Compound, Symmetry, Method, Remark, Highest zone-center phonon [cm⁻¹]
YScRhNi, F-43m, SevenNet-l3i5 (machine-learned potential), without LO-TO splitting, 212
MgAu2ZnIn, P3m1, PET-MAD-S 1.6 (machine-learned potential), without LO-TO splitting, 264